| compound | space group | system | method | remark | result |
|---|---|---|---|---|---|
| tetragonal STe2Zn3 | I-4m2 | (100)-oriented surface, 4.2 Å thick | GGA-PBEsol | doubtful: it includes the strain energy of another functional's geometry | specific surface energy 0.29 J/m^2 |
| fluorite-type cobalt disilicide | - | (110)-oriented surface, 9.4 Å thick | r²SCAN | doubtful: it includes the strain energy of another functional's geometry | specific surface energy 1.93 J/m^2 |
| tetragonal AlGeNa | P4/nmm | (100)-oriented surface, 10.5 Å thick | PBE+D3(BJ) | - | density of states N(E) averaged over approximately EF ± 0.2 eV 0.184 states/eV per atom |
| monoclinic Ge2NbSi2W | Cm | (010)-oriented surface, 8.2 Å thick | GGA-PBEsol | - | density of states N(E) averaged over approximately EF ± 0.2 eV 0.605 states/eV per atom |
| hexagonal Cr3SeTe2 | P-6m2 | - | GGA-PBEsol | - | volume per atom 20.9 Å³/atom |
| BrMoTe4 | - | neutral vacancy on the Mo sublattice in a sheet, 36-atom supercell | GGA-PBEsol | - | EA 4.19 eV |
| rhombohedral Cu3Pt2 | R-3m | (10-11)-oriented surface, 6.9 Å thick | GGA-PBE | - | E_vac − EF 4.97 eV |
| B3NP2 | Imm2 | (100) surface, 7.5 Å film | vdW-DF-cx | - | VBM depth below vacuum 5.66 eV |